We ran HISS on the point defect Bi_Ti in delta′-dititanium nitride (1 of 20 replaced) and found that its DOS within ~0.4 eV of EF is 0.344 states/eV per atom.
When a film, in (110) orientation, of YAuCuIn (with a thickness of about 10 Å) is calculated with HSE06, the calculated VBM–CBM gap is 0.00 eV.
When the neutral point defect V_Zn (next to 5 Ni, 8 Zn and 1 Zr) in ZrNi5Zn7 in C2 (26-atom cell, chemical potentials of the pure elements) is calculated with HSE06 (remark: doubtful: it includes the strain energy of another functional's geometry), the E_form is 1.52 eV.
We ran PBEsol on the neutral point defect In_Nb in a sheet of InNbO3 (30-atom cell, chemical potentials of the pure elements) and found that its E_form is 5.94 eV.
We ran PBEsol on the point defect Nb_Cu in orthorhombic SrCuO2 (1 of 8 replaced) and found that its ΔE_sub is -3.68 eV.
When the point defect Fe_Zn in stannite-type CZGeSe (1 of 4 replaced) is calculated with r2SCAN, the total spin magnetic moment of the cell is 4 μ_B and the largest single-site spin moment (m_max) is 3.334 μ_B.
We ran rVV10 on a free-standing 2D crystal of PuI3 (plutonium(III) iodide) in Cmcm (thickness 1 layer) and found that its average nearest-neighbor distance is 3.200 Å, its vertical height h between the lowest and highest atoms is 4.991 Å, its lattice parameter along the a axis is 4.243 Å and its b-axis lattice constant is 10.04 Å.
When CaCu2Al2 in I4/mmm is calculated with HISS (remark: doubtful), the DOS within ~0.2 eV of EF is 0.350 states/eV per atom.
We ran PBEsol on the (0 0 1) facet of Fe5C2 in C2/c (12.2 Å thick) and found that its magnetization M is 1.21 Bohr magnetons per atom.
We ran HSE06 on the (0 1 0) facet of Hf5Zn in Cmmm (6.5 Å thick) and found that its calculated VBM–CBM gap is 0.00 eV.
When the neutral point defect V_Mn in MnB2GeO6 in R-3 (supercell of 40 atoms) is calculated with PBEsol, the total spin magnetic moment of the cell is 13 μ_B and the largest single-site spin moment (m_max) is 3.771 μ_B.
We ran HSE06 on the (1 0 0) facet of Cs2RbMnO4 in Imm2 (9.4 Å thick) and found that its average nearest-neighbor distance is 2.106 Å, its distance between the top and bottom atomic planes of the slab is 8.800 Å and its shortest interatomic contact is 1.650 Å.
When the neutral point defect V_Hg (site 2 of 6) in CdHg6Te7 in P1 (supercell of 28 atoms) is calculated with HSE06, the calculated widest band gap in the vicinity of the Fermi level is 0.368 eV and the calculated E_gap (HOMO-LUMO) is 0.000 eV.
We ran HSE06 on the (0 0 1) facet of K2OsBr6 (dipotassium hexabromoosmate) in C2/m (11.9 Å thick) and found that its largest single-site spin moment (m_max) is 1.465 μ_B.
We ran HSE06 on Zr3AlN2 in P63/mmc and found that its DOS within ~0.4 eV of EF is 0.340 states/eV per atom.
When Zr3IrGa5 in P-62m is calculated with PBEsol, the DOS within ~0.2 eV of EF is 0.391 states/eV per atom, the modulus of rigidity (Hill average) is 75.92 GPa, the isotropic Young's modulus in the Voigt–Reuss–Hill (VRH) scheme is 193.0 GPa, the c11 is 214.8 GPa, the c12 is 91.49 GPa and the c13 is 106.7 GPa.
We ran HSE06 on the (0 1 0) facet of In2Ga2N3As in Cm (8.5 Å thick) and found that its calculated min. direct gap is 0.870 eV.
We ran r2SCAN on the (0 0 1) facet of SrPd4Si2 in P42/mnm (5.6 Å thick) and found that its DOS within ~0.2 eV of EF is 0.370 states/eV per atom.
We ran HSE06 on S substituting for Bi in Ba2ZnBi2 in C2/c (1 in 12) and found that its calculated widest band gap in the vicinity of the Fermi level is 0.560 eV and its calculated E_gap (HOMO-LUMO) is 0.000 eV.
We ran r2SCAN on the point defect Si_As (site 2 of 4) in Ga8N3As4Sb in P3m1 (25% Si-doped) and found that its lattice parameter along the a axis is 3.700 Å, its unit cell dimension c is 25.14 Å, its average distance from the dopant site to its 4 nearest neighbors is 2.352 Å and its change in cell volume per atom is -1.550 %.
We ran PBEsol on the point defect Si_In (site 2 of 6) in In2NP in P3m1 (1 of 18 replaced) (remark: doubtful) and found that its ΔE_sub is -1.41 eV.
We ran WC on the (11-20) facet of AuSn2Bi in R3m (8.5 Å thick) (remark: doubtful) and found that its DOS within ~0.2 eV of EF is 0.606 states/eV per atom.
We ran PBEsol on the point defect P_Se (site 4 of 8) in Cu4Ga3AlSe8 in P1 (1 of 16 replaced) and found that its calculated widest band gap in the vicinity of the Fermi level is 0.376 eV and its calculated E_gap (HOMO-LUMO) is 0.000 eV.
When the (001) surface of Fe2GeO5 in Cmcm (14.2 Å film) is calculated with HSE06, the calculated VBM–CBM gap is 1.89 eV.